DFT results

| Crystal | Space group | Case | Theory | Result |
|---|---|---|---|---|
| calcium chloride CaCl2 | - | 2D form, +3% uniaxial strain in its plane, at right angles to a shortest lattice vector, other dimensions held | DFT (LDA) | energy relative to the unstrained cell 3.327 meV/atom; uniaxial stress, positive in tension 0.770 N/m |
| LaSi2NbO8 | I-4m2 | +2.25% biaxial strain in the (001) plane | PET-OMat-S (machine-learned potential) | energy relative to the unstrained cell 9.832 meV/atom; mean in-plane stress, positive in tension 5.398 GPa |
| tetragonal BaTiO3 | - | +1% uniaxial strain along [001] | PET-OMAD-S (machine-learned potential) | energy relative to the unstrained cell 0.343 meV/atom; uniaxial stress, positive in tension 0.828 GPa |
| ordered W0.75Mo0.25O3 | P4 | -1% biaxial strain in the (001) plane | PET-OMAD-S (machine-learned potential) | energy relative to the unstrained cell 1.260 meV/atom; mean in-plane stress, positive in tension -1.550 GPa |